DFT results

HfCl$_{4}$ adsorbed on α-cristobalite SiO$_{2}$(101) with 4.9 × 10¹⁴ single silanols per cm², coverage 0.61 per nm², intact
functional: HSE06-D3//r2SCAN+rVV10
remark: the same calculation in r2SCAN+rVV10 missed its lab check
adsorption energy (negative if bound): -1.22 eV